{"formula": "ordered Sn0.5Ge0.5Se0.5Te0.5", "sg": "R3m", "case": "(11-20) surface plane, 6.3 Å thin film", "xc": "GGA-PBEsol", "surface energy σ [J/m2]": 0.4}
{"formula": "intermetallic Na3Bi", "sg": "Fm-3m", "case": "(110) surface plane, 13.4 Å thin film", "xc": "SevenNet-l3i5+D3(BJ) (machine-learned potential)", "surface energy σ [J/m2]": 0.4}
{"formula": "molybdenum niobium arsenide (MoNbAs2)", "sg": "P-3m1", "case": "(10-10) surface plane, 14.4 Å thin film", "xc": "PET-MAD-S 1.6 (machine-learned potential)", "surface energy σ [J/m2]": 1.4}
{"formula": "Ga3P2As", "sg": "Imm2", "case": "(010) surface plane, 17.8 Å thin film", "xc": "RPBE", "remark": "doubtful: it includes the strain energy of another functional's geometry", "surface energy σ [J/m2]": 0.6}
{"formula": "tetrataenite (NiFe)", "case": "(110) surface plane, 5.2 Å thin film", "xc": "GGA-PBEsol", "surface energy σ [J/m2]": 2.7}
{"formula": "MnNiTe2", "sg": "P-3m1", "case": "(10-10) surface, 6.9 Å film", "xc": "GGA-PBEsol", "surface energy σ [J/m2]": 0.5}
{"formula": "sapphire (Al2O3)", "case": "(0001) surface plane, 8.7 Å thin film", "xc": "PBEsol+D3(BJ)", "remark": "doubtful: it includes the strain energy of another functional's geometry", "surface energy σ [J/m2]": 2.1, "experiment": "Al2O3 (R-3c): mean surface energy = 1 J/m² (from equilibrium with liquid nickel, sessile drop)"}
{"formula": "ordered Zr0.5Ti0.5Sn", "sg": "Pmn21", "case": "(100) surface plane, 8.5 Å thin film", "xc": "GGA-PBE", "remark": "doubtful: it includes the strain energy of another functional's geometry", "surface energy σ [J/m2]": 1.1}
{"formula": "Ca4P2O", "sg": "I4/mmm", "case": "(100) surface, 11.1 Å film", "xc": "PBE+D4", "remark": "doubtful: it includes the strain energy of another functional's geometry", "surface energy σ [J/m2]": 1.0}
{"formula": "copper oxide (CuO)", "sg": "P42/mmc", "case": "(101) surface plane, 7.6 Å thin film", "xc": "LDA+U", "remark": "doubtful: it includes the strain energy of another functional's geometry", "surface energy σ [J/m2]": 1.2}
{"formula": "melonite (NiTe2)", "case": "(11-20) surface plane, 9.7 Å thin film", "xc": "SevenNet-0 (machine-learned potential)", "surface energy σ [J/m2]": 0.4}
{"formula": "GeC", "sg": "R-3m", "case": "(11-20) surface plane, 16.3 Å thin film", "xc": "PET-OMat-S (machine-learned potential)", "surface energy σ [J/m2]": 1.5}
{"formula": "wurtzite GaN", "sg": "P63mc", "case": "(10-10) surface, 11.2 Å film", "xc": "GGA-PBEsol", "remark": "doubtful: it includes the strain energy of another functional's geometry", "surface energy σ [J/m2]": 1.7}
{"formula": "AlBN2", "sg": "R3m", "case": "(11-20) surface plane, 11.4 Å thin film", "xc": "r²SCAN", "remark": "doubtful: the cells may differ in a second way, such as a distortion that only some of them made, so their differences needn't come from the stated change", "surface energy σ [J/m2]": 0.3}
{"formula": "cobalt nickel silicide (Co2NiSi6)", "sg": "I4/mmm", "case": "(100) surface plane, 5.7 Å thin film", "xc": "GGA-PBE", "surface energy σ [J/m2]": 1.6}
{"formula": "iron nickel silicide (FeNiSi2)", "sg": "P21", "case": "(001) surface plane, 8.9 Å thin film", "xc": "GGA-PBE", "remark": "doubtful", "surface energy σ [J/m2]": 2.6}
{"formula": "intermetallic Ta3Mo2", "sg": "Fmmm", "case": "(010) surface plane, 9.2 Å thin film", "xc": "GGA-PBEsol", "surface energy σ [J/m2]": 2.8}
{"formula": "RuCuAl4", "sg": "P4/nmm", "case": "(100) surface, 4.1 Å film", "xc": "r2SCAN+SOC", "remark": "doubtful: it includes the strain energy of another functional's geometry", "surface energy σ [J/m2]": 1.4}
{"formula": "L12 MnPt3", "sg": "Pm-3m", "case": "(111) surface, 4.5 Å film", "xc": "GGA-PBEsol", "surface energy σ [J/m2]": 2.0}
{"formula": "PdAuSn8", "sg": "C222", "case": "(100) surface, 9.9 Å film", "xc": "DFT-LDA", "surface energy σ [J/m2]": 1.0}
{"formula": "intermetallic Sc2Al", "sg": "P63/mmc", "case": "(11-20) surface plane, 7.3 Å thin film", "xc": "GGA-PBE", "surface energy σ [J/m2]": 1.3}
{"formula": "anti-rutile Ti2N", "case": "(001) surface plane, 6.0 Å thin film", "xc": "DFT-LDA", "surface energy σ [J/m2]": 3.2}
{"formula": "Cu", "sg": "Fm-3m", "case": "(110) surface plane, 3.8 Å thin film", "xc": "PET-OMAD-S (machine-learned potential)", "surface energy σ [J/m2]": 2.0, "experiment": "Cu (Fm-3m): mean surface energy = 1.65 J/m² (solid-vapour)"}
{"formula": "intermetallic Ru2Ir", "sg": "Immm", "case": "(100) surface plane, 6.8 Å thin film", "xc": "r²SCAN", "surface energy σ [J/m2]": 3.1}
{"formula": "titanium mercury lead carbide (Ti4HgPbC2)", "sg": "P-6m2", "case": "(11-20) surface plane, 7.8 Å thin film", "xc": "r²SCAN", "remark": "doubtful: it includes the strain energy of another functional's geometry", "surface energy σ [J/m2]": 2.0}
{"formula": "NbNiSi", "sg": "F-43m", "case": "(110) surface, 6.0 Å film", "xc": "PET-OMat-S (machine-learned potential)", "surface energy σ [J/m2]": 1.9}
{"formula": "ordered FeSe0.5Te0.5", "sg": "P-6m2", "case": "(11-20) surface plane, 7.8 Å thin film", "xc": "GGA-PBEsol", "surface energy σ [J/m2]": 0.8}
{"formula": "intermetallic CoNi4Al5", "sg": "P4/mmm", "case": "(110) surface plane, 6.0 Å thin film", "xc": "r²SCAN", "remark": "doubtful: it includes the strain energy of another functional's geometry", "surface energy σ [J/m2]": 1.9}
{"formula": "alpha-quartz SiO2", "sg": "P3221", "case": "(0001) surface plane, 9.1 Å thin film", "xc": "MS2", "remark": "doubtful: it includes the strain energy of another functional's geometry", "surface energy σ [J/m2]": 2.4, "experiment": "SiO2 (quartz, P3121): mean surface energy = 0.78 J/m² (powder)"}
{"formula": "chromium silicide (CrSi2)", "sg": "I4/mmm", "case": "(110) surface plane, 8.6 Å thin film", "xc": "SevenNet-l3i5 (machine-learned potential)", "surface energy σ [J/m2]": 1.6}
{"formula": "delta-WN", "case": "(11-20) surface plane, 7.1 Å thin film", "xc": "GGA-PBEsol", "surface energy σ [J/m2]": 2.1}
{"formula": "TaZrCu", "sg": "I4mm", "case": "(100) surface, 4.3 Å film", "xc": "GGA-PBEsol", "surface energy σ [J/m2]": 2.3}